Calculated properties

Compound, Case, Functional, Remark, Result
clean (100) surface of TiN, "reaction [C2H5S]* + Mo(CO)6 → [C2H5S]Mo(CO)5* + CO at a full inhibitor layer of ethanethiol (bound by EtSH → C2H5S* + ½ H2; 5.0 per nm²), in-plane cell area 1.78 nm², pressure of the gas 10 Pa", transition-state theory on rev-vdW-DF2//r2SCAN+rVV10, not checked against measurements; an unconfirmed saddle; its electronic state is in doubt; other bonds change too; with estimated vibrations, "activation energy for reaction out of the adsorbed state from the Arrhenius equation at 250 °C 1.62 eV; log10 of the first-order rate constant for reaction of the adsorbed species, in s⁻¹, at 250 °C -4.9"
clean W(110) surface, "reaction C3H7O* + H2O → iPrOH + OH* at a full inhibitor layer of isopropanol (bound by iPrOH → C3H7O* + ½ H2; 4.0 per nm²), in-plane cell area 1.48 nm², pressure of the gas 10 Pa", transition-state theory on optB88-vdW//r2SCAN+rVV10, r2SCAN+rVV10 missed its lab check on layers' densities and losses, "E_a for desorption of the gaseous product (Arrhenius, 250 °C) 1.02 eV; log10 of the desorption rate constant of the gaseous product in s⁻¹ at 250 °C 8.6"
amorphous InGaZnO4 surface with an OH density of 6.9 nm⁻², "reaction O-H* + HfCp(NMe2)3 → O-Hf(C5H5)(NMe2)2* + HNMe2 (HfCp(NMe2)3 = (cyclopentadienyl)tris(dimethylamido)hafnium), in-plane cell area 1.16 nm², pressure of the gas 10 Pa", transition-state theory on rev-vdW-DF2//r2SCAN+rVV10, this method missed its lab check on sticking probabilities; a lower path may exist; one patch of a glass that a learned potential made; the slab has a lower form; with estimated vibrations, "log10 of the site-normalized net reaction rate in s⁻¹ at 150 °C, with competing channels neglected 1.6; log10 of the site-normalized net reaction rate in s⁻¹ at 250 °C, with competing channels neglected 3.5; log10 of the site-normalized net reaction rate in s⁻¹ at 350 °C, with competing channels neglected 2.8; log10 of the site-normalized net reaction rate in s⁻¹ at 450 °C, with competing channels neglected 1.6"
amorphous HfO2 surface with an OH density of 6.7 nm⁻², "reaction [C7H7N]H* + Hf(NMe2)4 → [C7H7N]Hf(NMe2)3* + HNMe2 (Hf(NMe2)4 = tetrakis(dimethylamido)hafnium) at a full inhibitor layer of p-toluidine (bound by toluidine + OH* → C7H8N* + H2O; 4.2 per nm²), less one molecule per cell,, in-plane cell area 1.19 nm², pressure of the gas 10 Pa", transition-state theory on r2SCAN+rVV10, not checked against measurements; an unconfirmed saddle; one patch of a glass that a learned potential made; other bonds change too; with estimated vibrations, "activation energy for reaction out of the adsorbed state from the Arrhenius equation at 250 °C 1.98 eV; log10 of the prefactor of the reaction from the adsorbed state in s⁻¹ at 250 °C 9.1; log10 of the first-order rate constant for reaction of the adsorbed species, in s⁻¹, at 250 °C -10.1; log10 of the reverse rate constant in s⁻¹ at 250 °C 8.9; log10 of the probability of reaction per gas-surface collision at 250 °C -21.1"
amorphous WO3 with 4.1 × 10¹⁴ OH/cm² (model of W native oxide), "H2O adsorbed on a full inhibitor layer of butylphosphonic acid (bound by BuPO3H2 + OH* → PC4H10O3* + H2O; 1.4 per nm²), 1.46 nm² surface unit cell", transition-state theory on optB88-vdW//r2SCAN+rVV10, r2SCAN+rVV10 missed its lab check on layers' densities and losses; one patch of a glass that a learned potential made, Arrhenius parameter E_a of molecular desorption at 250 °C 0.55 eV; log10 k_des (k_des in s⁻¹) for desorption of the intact molecule at 150 °C 9.9; log10 k_des (k_des in s⁻¹) for desorption of the intact molecule at 250 °C 11.1; log10 k_des (k_des in s⁻¹) for desorption of the intact molecule at 350 °C 12.0; log10 k_des (k_des in s⁻¹) for desorption of the intact molecule at 450 °C 12.6
clean Cu(111) surface, "reaction [C4H9S]* + Ru(EtCp)(dmpd) → dmpd* + [C4H9S]Ru(EtCp) (Ru(EtCp)(dmpd) = (2,4-dimethylpentadienyl)(ethylcyclopentadienyl)ruthenium) at a full inhibitor layer of butanethiol (bound by BuSH → C4H9S* + ½ H2; 6.1 per nm²), 1.48 nm² surface unit cell", optB88-vdW//r2SCAN+rVV10, "not checked against measurements; a surface atom is drawn up, over an unknown barrier; an inhibitor lifts off the surface, over an unknown barrier; from a constrained structure, not a true saddle; its electronic state is in doubt", "E_TS − E(separated reactants) 3.66 eV; E_TS − E_IS, with the adsorbed state as initial state (IS) 4.26 eV"
"β-Si3N4(0001) with 6.0 OH and 6.0 NH per nm², carrying the product of O-H* + Ru(EtCp)(dmpd) → O-Ru(EtCp)* + Hdmpd", "reaction Ru(EtCp)* + H2 → RuH* + EtCpH, 1.50 nm² surface unit cell", rev-vdW-DF2//r2SCAN+rVV10, not checked against measurements; a structure isn't fully relaxed; the reference surface relaxed to a lower form; the slab has a lower form, "ΔE_r for non-interacting reactants going to non-interacting products 3.64 eV; byproduct desorption energy, E_des 3.50 eV"
amorphous Al2O3 surface with an OH density of 7.2 nm⁻², "bis(acetylacetonato)dioxomolybdenum adsorbed on a full inhibitor layer of aniline (bound by aniline + OH* → C6H6N* + H2O; 4.5 per nm²), less one molecule per cell,, in-plane cell area 1.11 nm², pressure of the gas 10 Pa", transition-state theory on r2SCAN+rVV10, not checked against measurements; crowded by its periodic images; one patch of a glass that a learned potential made; the slab has a lower form; with estimated vibrations, "log10(equilibrium coverage) of the molecularly adsorbed species at 250 °C, as a fraction of sites and with reactions neglected -7.3"
molybdenum (110) surface with an ordered (2×1) oxygen adlayer in three-fold hollows at half-monolayer coverage, "reaction [C4H9S]* + HfCl4 → Cl* + [C4H9S]HfCl3 at a full inhibitor layer of butanethiol (bound by BuSH → C4H9S* + ½ H2; 5.0 per nm²), in-plane cell area 1.82 nm², pressure of the gas 10 Pa", transition-state theory on optB88-vdW//r2SCAN+rVV10, "not checked against measurements; from a constrained structure, not a true saddle; the products lie above the transition state; the top may be a constrained point on the way into the layer; with estimated vibrations", "log10 of the site-normalized net reaction rate in s⁻¹ at 150 °C, with competing channels neglected -10.6; log10 of the site-normalized net reaction rate in s⁻¹ at 250 °C, with competing channels neglected -8.6; log10 of the site-normalized net reaction rate in s⁻¹ at 350 °C, with competing channels neglected -7.2"
amorphous SiO2 surface with an OH density of 4.1 nm⁻², "MoCl5 adsorbed on a full inhibitor layer of (dimethylamino)dimethyl(3,3,3-trifluoropropyl)silane (bound by SiMe2(C2H4CF3)(NMe2) + H* → SiC5H10F3* + C2H7N; 2.1 per nm²), less one molecule per cell,, in-plane cell area 1.45 nm², pressure of the gas 10 Pa", transition-state theory on HSE06-D3(BJ)//r2SCAN+rVV10, not checked against measurements; one patch of a glass that a learned potential made; the slab has a lower form; with estimated vibrations, "log10(equilibrium coverage) of the molecularly adsorbed species at 400 °C, as a fraction of sites and with reactions neglected -6.5"
amorphous MoO3 with 4.1 OH per nm² (a model of molybdenum's native oxide), "reaction O-[C3H9Si]* + MoCl5 → O-MoCl4* + [C3H9Si]Cl at a full inhibitor layer of (dimethylamino)trimethylsilane (bound by SiMe3(NMe2) + H* → SiC3H9* + C2H7N; 2.7 per nm²), less one molecule per cell,, 1.46 nm² cell", HSE06-D3(BJ)//r2SCAN+rVV10, "not checked against measurements; a product has no bond to the surface, and might desorb; a surface atom is drawn up, over an unknown barrier; its electronic state is in doubt; may be too low, as electrons probably enter the slab's coarsely sampled conduction band; one patch of a glass that a learned potential made; other bonds change too", energy change of reaction from isolated reactants to adsorbed products -0.33 eV; ΔE_r for non-interacting reactants going to non-interacting products 0.37 eV
bare Ru(0001), "reaction [C4H9S]* + SiH(NMe2)3 → NMe2* + [C4H9S]SiH(NMe2)2 (SiH(NMe2)3 = tris(dimethylamino)silane) at a full inhibitor layer of butanethiol (bound by BuSH → C4H9S* + ½ H2; 5.7 per nm²), 1.57 nm² cell", r2SCAN+rVV10, "not checked against measurements; from a constrained structure, not a true saddle", "E_TS − E(separated reactants) 5.78 eV; E_TS − E_IS, with the adsorbed state as initial state (IS) 6.32 eV"
"Si0.5Ge0.5(100)-(2×1), with one H on each dimer atom", "reaction Si-H* + PH2(tBu) → Si-PH(tBu)* + H2 (PH2(tBu) = (tert-butyl)phosphine), 1.22 nm² cell", r2SCAN+rVV10, not checked against measurements; one random arrangement of the alloy; the gaseous product is hardly bound there, energy change of reaction from isolated reactants to adsorbed products -0.06 eV
"Si(100)-(2×1), with one OH and one H on each dimer, and every OH on the same side of the row", "tricarbonyl(trimethylenemethane)ruthenium adsorbed on a full inhibitor layer of (dimethylamino)trimethylsilane (bound by SiMe3(NMe2) + H* → SiC3H9* + C2H7N; 3.4 per nm²), less one molecule per cell,, 1.18 nm² cell", transition-state theory on rev-vdW-DF2//r2SCAN+rVV10, not checked against measurements; with estimated vibrations, Arrhenius parameter E_a of molecular desorption at 250 °C 0.58 eV; log10 k_des (k_des in s⁻¹) for desorption of the intact molecule at 150 °C 10.6; log10 k_des (k_des in s⁻¹) for desorption of the intact molecule at 250 °C 11.9; log10 k_des (k_des in s⁻¹) for desorption of the intact molecule at 350 °C 12.8
wurtzite CoO(0001) with 5.7 bridging OH per nm² (a model of native cobalt oxide), "tetrakis(dimethylamido)hafnium adsorbed on a full inhibitor layer of 3-hexyne (bound by hexyne + H* → C6H11*; 2.8 per nm²), less one molecule per cell,, 1.40 nm² surface unit cell", optB88-vdW//r2SCAN+rVV10, not checked against measurements; it binds more strongly between the inhibitors; this method nearly closes the oxide's gap, "adsorption energy for molecular (undissociated) adsorption, negative if favourable -1.19 eV"
hydroxylated (0001) face of hexagonal wurtzite ZnO with OH in bridging positions at 5.6 groups per nm², "reaction MoO2Cl2 → MoO2Cl* + Cl* at a full inhibitor layer of aniline (bound by aniline + OH* → C6H6N* + H2O; 4.9 per nm²), less one molecule per cell,, 1.44 nm² surface unit cell", rev-vdW-DF2//r2SCAN+rVV10, "not checked against measurements; the polar slab has an unscreened field; the top may be a constrained point on the way into the layer; the top of the way in, as none of the reaction's own was located", "E_TS − E(separated reactants) 0.27 eV; shift of the transition-state energy by the inhibitor, inhibited less uninhibited surface, each at its best site 3.22 eV"